Simulation summary

Task: estimate the B3LYP-D4/C-PCM with no outer waters result for aqueous [In(C10H8N2)(H2O)4]³⁺ (octahedral, singlet, ligand bound by 2 ring N; ligand, in any protonation state: 2,2′-bipyridine).
Answer: highest normal-mode frequency (harmonic) 3798 cm-1

Q: What does DD-PBE0 on HSE06 geometries give for the v_Si–v_N pair in sinoite (Si2N2O) (charge 0, spin 1/2, about C1 symmetry, nucleus: O with 2 Si at 1.62 to 1.63 Å, 2.67 Å from the atom with the most spin)?
A: The ¹⁷O Fermi contact term is -6.52 MHz, the ¹⁷O axial hyperfine parameter b with A∥ = a + 2b is -6.01 MHz, the e²qQ/h for ¹⁷O is -5.23 MHz and the net unpaired spin inside the atomic Voronoi polyhedron is 0.031 electrons.

Task: estimate the PBEsol ΔSCF on HSE06 geometries result for the mean line of the regular Ga atoms inside the GaAs in a stack of Ga-terminated GaAs(001) capped with Al2O3 (remark: one small model of the interface).
Answer: Ga 2p core-level shift vs. GaCl3 gas (solid BE from the GaAs VBM, gas BE from the vacuum level) -9.11 eV

Task: estimate the ωB97X-D3(BJ) result for the transition state of the gas-phase ligand exchange WF6 + Al(N(CH3)2)3 → W(N(CH3)2)F5 + Al(N(CH3)2)2F (singlet path, step 2 of 2).
Answer: absolute frequency of the imaginary mode 46 cm-1 and Hirshfeld fragment charge (first reactant) -0.16 e

Q: What does HSE06 + transition-state theory with r2SCAN prefactors give for an O vacancy in amorphous In-Ga-Zn oxide (In:Ga:Zn = 4:2:3) (168-atom sample no. 1) (remark: a learned potential made the glass; not checked against measurements)?
A: The log D (base 10, D in cm²/s) at 400 °C with EF pinned at the CBM and trapping in the 0 charge state is -12.0.

Task: estimate the r2SCAN result for fluorine interstitial (F_i) in amorphous Ga-Zn oxide with Ga:Zn = 5:1 (charge -1, as a fluoride ion, with F bonded to Ga at 1.96 Å, Ga at 2.00 Å) (remark: a learned potential made the glass).
Answer: highest harmonic LVM wavenumber of the defect in a rigid host 374 cm-1 and Bader charge on that F atom -0.79 e

Task: estimate the HSE06 result for the N_O–C_O pair in monoclinic HfO2 (charge +2, spin 1/2, on the O site with 3 Hf at a mean 2.08 Å and the O site with 3 Hf at a mean 2.08 Å, about C1 symmetry, nucleus: O with 4 Hf at 2.07 to 2.31 Å, 4.05 Å from the atom with the most spin).
Answer: ¹⁷O Fermi contact term -6.86 MHz, ¹⁷O axial hyperfine parameter b with A∥ = a + 2b -2.43 MHz, e²qQ/h for ¹⁷O 0.81 MHz, asymmetry parameter η 0.39, net unpaired spin inside the atomic Voronoi polyhedron 0.017 electrons and spin-up minus spin-down s occupation in the atom's PAW sphere 0.001 electrons

Q: What does optB88-vdW//rev-vdW-DF2 give for the NH3 adsorbate on the Co/Si-terminated CoSi2(110) facet (remark: the same calculation in rev-vdW-DF2 missed its lab check)?
A: The energy of adsorption (negative = exothermic) is -1.05 eV.

Task: estimate the RPBE//rev-vdW-DF2 result for splitting of chemisorbed SiCl3CH3 into adsorbed SiCl2CH3 and a chlorine adatom on Si-terminated WSi2(112) with the tetragonal structure (remark: the reactant is unbound in this method, so this means little).
Answer: Ea from the adsorbed reactant 0.94 eV

Q: What does rev-vdW-DF2 give for the reaction Ti(NH)F4* → Ti(NH)F3* + F* on N/Ti-terminated TiN(100) (remark: this method missed its lab check)?
A: The Ea from the adsorbed reactant is 1.20 eV.

Task: estimate the r2SCAN result for the H_i–O_N pair in w-AlN (in its lowest form at each charge) (remark: the pair may not be bound; not checked against measurements).
Answer: lowest principal elastic dipole moment at charge +2 and EF = Ev (positive sign: defect expands the lattice) -0.1 eV, intermediate principal value of the elastic dipole tensor (positive = expansive) for charge state +2, Fermi level at the VBM 1.1 eV and largest eigenvalue of the defect force-dipole tensor at charge +2, with the Fermi level at the valence band edge (positive when the defect expands the lattice) 18.1 eV

Q: What does r2SCAN+rVV10 give for polar orthorhombic (Pca21) ZrO2 with Gd on 6.25% of the cation sites and compensating vacancies on 1.56% of the O sites ((111) film at -1% biaxial strain, one quasi-random Zr30Gd2O63 cell, uniform polarization reversal with the polar and spacer layers swapping roles)?
A: The mean distance moved by the anions relative to the cations is 0.538 Å and the Z* of an anion averaged over its travel is -1.99 e.

Q: What does PBEsol (partly with r2SCAN force constants) + T-matrix and Boltzmann transport give for Cr on Zn's site in ZnInGaO4 (R3m) (ordered model, charge +2, 2 unpaired electrons, no free-carrier scattering, averaged over directions) (remark: the same calculation in r2SCAN missed its lab check on dopants that give free carriers; the defect's scattering is probably a little low; leaves out scattering by the defect's spin or reorientation; the real, disordered material conducts heat much less well)?
A: The defect concentration for a 10% reduction in lattice thermal conductivity at 300 K is 5.9e+19 cm⁻³.

Q: What does harmonic transition-state theory on optB88-vdW//rev-vdW-DF2 give for the reaction CH2C(O)CHCC(C)CC* + O* → CHC(O)CHCC(C)CC* + OH* on the Ru(10-11) surface (remark: the same calculation in rev-vdW-DF2 missed its lab check on barriers)?
A: The lg(kf/s⁻¹) at 200 °C, site-normalised, unit coverages is 0.8, the lg(kf/s⁻¹) at 300 °C, site-normalised, unit coverages is 2.9, the lg(kf/s⁻¹) at 400 °C, site-normalised, unit coverages is 4.4 and the base-10 logarithm of the per-site reverse rate constant in s⁻¹ at 300 °C and unit coverages is 7.4.

Q: What does harmonic transition-state theory on optB88-vdW//rev-vdW-DF2 give for cleavage of SiCl2CH2CHCH2* into CH2CHCH2* and SiCl2* on MnP-type RhSi(011) terminated by Si (axis convention b < a < c) (remark: the same calculation in rev-vdW-DF2 missed its lab check on barriers)?
A: The log10 of the rate constant of the forward reaction in s⁻¹ at 200 °C is 11.1, the log10 of the rate constant of the forward reaction in s⁻¹ at 300 °C is 11.6, the log10 of the rate constant of the forward reaction in s⁻¹ at 400 °C is 12.0 and the base-10 logarithm of the per-site reverse rate constant in s⁻¹ at 300 °C and unit coverages is 8.6.

Q: What does harmonic transition-state theory on r2SCAN+rVV10//rev-vdW-DF2 give for the reaction BH3* + Br* → BH2* + HBr* on Mo(110) precovered with 6.2 Br per nm² (1.12 nm² cell) (remark: the same calculation in rev-vdW-DF2 missed its lab check on clean surfaces' barriers; the barrier may be too high, as the path starts above the reactants' lowest state)?
A: The lg(kf/s⁻¹) at 200 °C, site-normalised, unit coverages is -14.9, the lg(kf/s⁻¹) at 300 °C, site-normalised, unit coverages is -9.9, the lg(kf/s⁻¹) at 400 °C, site-normalised, unit coverages is -6.3 and the base-10 logarithm of the per-site reverse rate constant in s⁻¹ at 300 °C and unit coverages is 6.6.

Q: What does ωB97M-V//ωB97X-D3(BJ) give for the gas-phase dissociative electron attachment e⁻ + Me2S → SMe + CH3⁻ (parent molecule: dimethyl sulfide) (remark: not checked against measurements)?
A: The thermodynamic energy threshold E_thr at 0 K is 3.06 eV.

Task: estimate the transition-state theory on RPBE//r2SCAN+rVV10 result for the etch step (*Si)3Si(OH) + H2O(g) → (*Si)2Si(OH)2 + *SiH (H2O breaking the Si-Si back bond) on Si(111) with a monolayer of H (one on each outermost Si atom) (1.15 nm² cell) (remark: r2SCAN+rVV10 missed its lab check on barriers).
Answer: log10 of the rate of passage through the TS in s⁻¹ per free site from the gas-phase reactant at 1 Torr and 25 °C -31.8, log10 of the rate of passage through the TS in s⁻¹ per free site from the gas-phase reactant at 1 Torr and 250 °C -17.3 and log10 of the rate of passage through the TS in s⁻¹ per free site from the gas-phase reactant at 1 Torr and 600 °C -9.5

Task: estimate the r2SCAN result for an O atom (bonded to 2 In and 2 Zn; 2.95 Å from the defect) at interstitial H (charge +1; as a hydroxyl; nearest metals Ga at 2.3 Å, Ga at 2.5 Å, Ga at 2.5 Å, In at 2.6 Å and Zn at 3.0 Å) in amorphous oxide with a metal composition of In:Ga:Zn = 2:2:1 (remark: such values missed their lab check; a learned potential made the glass).
Answer: ¹⁷O quadrupolar coupling constant C_Q -2.67 MHz and electric field gradient asymmetry parameter 0.34

Q: What does HSE06 ΔSCF give for a Si atom (bonded to 1 H at 1.48 Å and 4 O at 1.69 to 1.79 Å; bonded to the added H; 4.3 Å into the amorphous SiO2 from the interface) at interstitial H (charge -1; 5.2 Å into the amorphous SiO2 from the interface) in a stack of interface model of monoclinic HfO2(001) on a-SiO2 (remark: atoms' shifts narrowly missed their lab check; one small model of the interface; the frozen core made Si's shifts 12% too large in test molecules)?
A: The silicon 2p binding energy minus its average over the interior of the amorphous SiO2 lacking the defect is -2.03 eV.

Q: What does transition-state theory on PBE0-D3(BJ) give for the gas-phase reaction GeH3Ph → GeH2 + C6H6 (remark: not checked against measurements)?
A: The log10(k∞/s⁻¹) at 200 °C is -12.1, the log10(k∞/s⁻¹) at 300 °C is -7.6 and the log10(k∞/s⁻¹) at 400 °C is -4.5.

Q: What does optB88-vdW//r2SCAN+rVV10 give for the reaction O-H* + Ru(EtCp)2 → O-Ru(EtCp)* + EtCpH (Ru(EtCp)2 = bis(ethylcyclopentadienyl)ruthenium) at a full inhibitor layer of ethanol (bound by EtOH + OH* → C2H5O* + H2O; 5.4 per nm²) on a-Al2O3 with a surface OH coverage of 7.2 per nm² (1.11 nm² cell) (remark: not checked against measurements; one patch of a glass that a learned potential made; the slab has a lower form)?
A: The overall reaction energy, separated reactants to separated products is 2.47 eV.

Task: estimate the r2SCAN+rVV10 result for a free-standing (101) film of 12 cation layers cut from polar orthorhombic (Pca21) ZrO2 (polar axis c, with 1 × (F⁻ added on the positive face and O replaced by F on the negative face) per 37 Å² cell) (remark: not checked against measurements).
Answer: surface energy γ (mean of both faces, relative to the crystal and free HF and H2O at 0 K) 1.21 J/m², energy above the monoclinic bulk (space group P21/c), with HF and H2O referenced to the free molecules at 0 K 268.9 meV per cation, ΔE_bulk of the parent phase relative to the m-phase (P21/c) 34.8 meV per cation and E_vac at the face with positive polarisation charge referenced to E_vac at the face with negative polarisation charge -0.54 eV

Q: What does HSE06-D3(BJ)//r2SCAN+rVV10 give for the reaction Ni(OCH3)* + CH3OH(g) → Ni(OCH3)2* + H* (on O) at a top Ni atom (originally bonded to 5 O) on bare NiO(100) (1.38 nm² cell) (remark: not checked against measurements; another spin state is close in energy)?
A: The ΔE_uptake of the ligand is -1.27 eV.